Calculations on a Si dangling bond (backed by three Si, a centre of the Pb family) near the interface of SiO2 on Si0.75Ge0.25(110) strained to Si (0.7 Å into the Si0.75Ge0.25 from interface 2, total charge 0, reaction: Si-H + HF → Si-F + H2) with r2SCAN+rVV10 + transition-state theory with a kT/h prefactor (remark: one path at one site in one model; an end point may not be fully relaxed; the products have a lower arrangement; not checked against measurements) yield a log10 k_−1 (k_−1 in s⁻¹, reverse step, ZPE-corrected) at 125 °C of -1.6 and a log10 k_−1 (k_−1 in s⁻¹, reverse step, ZPE-corrected) at 400 °C of 4.5.